Computed values

According to PBEsol (partly with r²SCAN force constants) + T-matrix and Boltzmann transport, phosphorus at the oxygen position in corundum-type gallium oxide (P relaxed into a vacancy–P_i-like complex with q = +5, phonon–electron scattering omitted, directional avg.) (remark: the same calculation in r2SCAN missed its lab check on dopants that give free carriers; the defect's scattering is probably a little low) has a threshold defect concentration (lowering the lattice thermal conductivity at 300 K by 10%) of 1.2e+19 cm⁻³ and a threshold defect concentration (lowering the lattice thermal conductivity at 300 K by 50%) of 1.9e+20 cm⁻³. At the r²SCAN + T-matrix and Boltzmann transport level, rhodium at the zinc position in wurtzite zinc oxide [P6₃mc] (charge state 0, 3 unpaired spins, isotropic average) (remark: this method missed its lab check; leaves out scattering by the defect's spin or reorientation) shows a threshold defect concentration (lowering the lattice thermal conductivity at 300 K by 10%) of 1e+19 cm⁻³ and a threshold defect concentration (lowering the lattice thermal conductivity at 300 K by 50%) of 2.6e+20 cm⁻³. According to r²SCAN + T-matrix and Boltzmann transport, Cl on C's site in 4H-SiC [P63mc] (4H polytype, hexagonal (h) C site, neutral, 1 unpaired electron, averaged over directions) (remark: this method missed its lab check; leaves out scattering by the defect's spin or reorientation) has a threshold defect concentration (lowering the lattice thermal conductivity at 300 K by 10%) of 5.2e+18 cm⁻³ and a threshold defect concentration (lowering the lattice thermal conductivity at 300 K by 50%) of 1.1e+20 cm⁻³.